crystal, space group, case, theory, remark, result, experimental value
SrSnV2O8, No. 164, (11-20) in-plane biaxial strain of -1.5%, HSE06+BSE, -, Eb (lowest direct exciton) 1.745 eV; lowest optically allowed excitonic transition energy 3.812 eV; refractive index at 589 nm including excitonic effects 1.961, -
Al2WO6, No. 162, -3.6% biaxial (0001) strain at constant perpendicular cell length, HSE06+BSE, -, Eb (lowest direct exciton) 1.047 eV; lowest optically allowed excitonic transition energy 3.627 eV; refractive index at 589 nm including excitonic effects 2.290, -
SiO2, No. 20, pressure: 6 GPa, HSE06+BSE, -, Eb (lowest direct exciton) 1.117 eV; refractive index at 589 nm including excitonic effects 1.628, "SiO2 (amorphous) at ambient pressure: refractive index 1.458 (visible); SiO2 (α-quartz, P3121) at ambient pressure: exciton binding energy 0.6 eV (single crystal, approximate, absorption edge minus first exciton peak)"
Cs3SeO4H, P-43m, on the lattice of Cs3SO4H, HSE06+BSE, -, Eb (lowest direct exciton) 0.674 eV; refractive index at 589 nm including excitonic effects 1.763, -
K2TlPO4, Imm2, -, G0W0+BSE, -, Eb (lowest direct exciton) 0.873 eV; lowest optically allowed excitonic transition energy 4.996 eV; refractive index at 589 nm including excitonic effects 1.851, -
ScO2, No. 12, -, HSE06+BSE, -, Eb (lowest direct exciton) 0.738 eV; lowest optically allowed excitonic transition energy 4.658 eV; refractive index at 589 nm including excitonic effects 2.171, -
delafossite LaCuO2, R-3m, -, HSE06+BSE, doubtful, Eb (lowest direct exciton) 0.676 eV; lowest optically allowed excitonic transition energy 3.259 eV; refractive index at 589 nm including excitonic effects 2.270, -
LiHgBiF6, No. 143, "ε_[0001] = -0.5%, uniaxial", HSE06+BSE, -, Eb (lowest direct exciton) 1.240 eV; lowest optically allowed excitonic transition energy 4.457 eV; refractive index at 589 nm including excitonic effects 1.928, -
zircon-type HfSiO4, -, (100) in-plane biaxial strain of +2%, HSE06+BSE, -, Eb (lowest direct exciton) 0.995 eV; lowest optically allowed excitonic transition energy 6.377 eV; refractive index at 589 nm including excitonic effects 2.030, -
Rb2CdF2I2, No. 139, (001) in-plane biaxial strain of -1%, HSE06+BSE, -, Eb (lowest direct exciton) 0.669 eV; lowest optically allowed excitonic transition energy 2.999 eV; refractive index at 589 nm including excitonic effects 1.989, -
AlSbO4, No. 63, fixed AlAsO4 cell, G0W0+BSE, -, Eb (lowest direct exciton) 0.510 eV; refractive index at 589 nm including excitonic effects 1.903, -
CsRbSb2F8, No. 5, -, HSE06+BSE, -, Eb (lowest direct exciton) 1.668 eV; lowest optically allowed excitonic transition energy 4.011 eV; refractive index at 589 nm including excitonic effects 1.702, -
HfThCl8, No. 119, +1.5% biaxial (110) strain at constant perpendicular cell length, HSE06+BSE, doubtful, Eb (lowest direct exciton) 0.863 eV; refractive index at 589 nm including excitonic effects 2.156, -
KPF6, No. 225, -, HSE06+BSE, -, Eb (lowest direct exciton) 3.635 eV; lowest optically allowed excitonic transition energy 7.242 eV; refractive index at 589 nm including excitonic effects 1.299, -
anatase HfO2, No. 141, pressure: 12 GPa, HSE06+BSE, -, Eb (lowest direct exciton) 0.551 eV, -
K2TlCl3, No. 71, (100) in-plane biaxial strain of +1.5%, HSE06+BSE, -, Eb (lowest direct exciton) 1.164 eV; lowest optically allowed excitonic transition energy 3.774 eV; refractive index at 589 nm including excitonic effects 1.972, -